compound	space group	system	theory	remark	electron affinity [eV]	measured
zinc-blende CdSe	F-43m	(110) surface, 10.9 Å film	PBE+D4	-	4.43	CdSe (wurtzite, P63mc): electron affinity 4.95 eV (300 K)
SC16 GaAs	Pa-3	(001) surface plane, 10.6 Å thick film	HSE03	-	3.98	GaAs (F-43m): electron affinity 4.07 eV (300 K)
ScInS3	Cm	(010) surface plane, 3.8 Å thick film	LDA	-	4.56	-
hexagonal diamond (C)	-	(0001) surface plane, 10.4 Å film with H-terminated surfaces	HSE06@PBE	-	0.69	-
ordered Si0.5Ge0.25Sn0.25	R3m	(11-20) surface plane, 6.1 Å film with H-terminated surfaces	revPBE	-	3.22	-
ordered Ga0.6Al0.4P	R3m	(11-20) surface plane, 3.9 Å thick film	GGA-PBE	-	3.74	-
alpha-PbO2-type SnO2	-	(001) surface plane, 10.5 Å thick film	PW91	-	6.60	SnO2 (P42/mnm): electron affinity 4.8 eV
HfZrPtS6	-	neutral S-on-Pt antisite in a sheet, 36-atom cell	GGA-PBE	doubtful	4.99	-
Li3Zn2SbO6	C2/m	(010) surface plane, 13.7 Å thick film	PBE0@PBE	-	2.66	-
ordered Ga0.4Al0.6P	Cm	(010) surface plane, 3.9 Å thick film	LDA	-	3.99	-
ordered GeS0.5Se0.5	-	two-dimensional structure	GGA-PBEsol	-	3.38	-
zinc-blende Si0.5Ge0.5	-	(110) surface plane, 17.6 Å film with H-terminated surfaces	AM05	-	3.41	-
WSTe	P63mc	sheet, 1 layer	PBE+D3(BJ)	doubtful	3.01	-
ferroelectric NaNO2	-	(010) surface plane, 8.1 Å thick film	GGA-PBEsol	-	4.32	-
Bi2Sb2S3Te3	-	two-dimensional structure	HSE06	-	4.67	-
Ba5P4	Pnma	(100) surface plane, 8.3 Å thick film	r²SCAN	-	1.29	-
NaZnSb	P4/nmm	(100) surface, 4.5 Å film	GGA-PBE	-	3.05	-
ordered Hf0.5Ti0.5O2	P2_1/m	(010) surface plane, 3.8 Å thick film	GGA-PBEsol	-	3.51	-
BaZnPF	P4/nmm	(100) surface plane, 6.3 Å thick film	vdW-DF2	-	2.69	-
SnGeSSe3	Cm	sheet, 2 layers	r²SCAN+D3(BJ)	doubtful	5.71	-
3R-WS2	R3m	sheet, 2 layers	r²SCAN+D3(BJ)-ATM	-	3.97	-
alpha-Ge	-	(001) surface plane, 5.7 Å film with H-terminated surfaces	LDA	-	3.27	-
HfSSe	P3m1	sheet, 3 layers	PBE+D3(BJ)	-	5.07	-
GaSe	-	neutral Se vacancy in a sheet, 36-atom cell	HSE06@PBE	doubtful	4.50	-